Task: estimate the DFT-r2SCAN result for Cs9Mo6Re5O40 (space group P1).
Answer: density 4.44 g/cm³, energy above competing phases 25 meV/atom and cohesive energy 5.30 eV/atom

Q: What does DFT-r2SCAN give for BaCuIrS3 (space group Cmcm)?
A: The density is 6.89 g/cm³, the energy above competing phases is 149 meV/atom and the cohesive energy is 4.60 eV/atom.

Q: What does DFT-r2SCAN give for TlBa2TeO6 (space group R-3)?
A: The density is 7.38 g/cm³, the energy above competing phases is 14 meV/atom, the cohesive energy is 4.53 eV/atom and the states at Fermi level is 0.13 per eV per atom.

Q: What does DFT-r2SCAN give for Ba2TiSnO6 (space group Fm-3m)?
A: The density is 6.66 g/cm³, the energy above competing phases is -2 meV/atom and the cohesive energy is 5.84 eV/atom.

Task: estimate the r2SCAN+rVV10 result for Li2Ge3ON4 (space group Pca21).
Answer: density 4.63 g/cm³, energy above competing phases 2 meV/atom and cohesive energy 4.59 eV/atom

Task: estimate the rev-vdW-DF2 result for Lu2O2IBr (space group P4/nmm).
Answer: density 7.70 g/cm³ and energy above competing phases 14 meV/atom

Task: estimate the DFT-HSE06 result for diindium monoxide (In2O) (space group P-3m1).
Answer: density 6.59 g/cm³
Measurements on In2O (phase not stated) find a density of 6.99 g/cm³.

Q: What does DFT-r2SCAN give for scandium monoarsenide (ScAs) (space group P63/mmc)?
A: The density is 4.77 g/cm³, the energy above competing phases is 40 meV/atom and the states at Fermi level is 0.11 per eV per atom.